mBEEF gives rhombohedral Sc8CN3 [R-3m] a DOS within ~0.4 eV of EF of 0.583 states/eV per atom. EAM (force field) gives tetragonal Cu4Ni4Pd [I4/mmm] a shear modulus (VRH average) of 60.16 GPa, a modulus of elasticity (Hill average) of 156.3 GPa, an elastic stiffness constant C11 of 230.5 GPa, an elastic stiffness constant C12 of 53.64 GPa, an elastic stiffness constant C13 of 106.9 GPa and an elastic stiffness constant C33 of 173.3 GPa. HSE predicts that the (001) facet of tetragonal Cu2V3 [I4/mmm] (13.7 Å thin film) has a WF of 4.53 eV. DFT-LDA predicts that the (100) facet of monoclinic Ni2Ge3O8 [C2/m] (4.7 Å thin film) has a theoretical bandgap of 0.46 eV.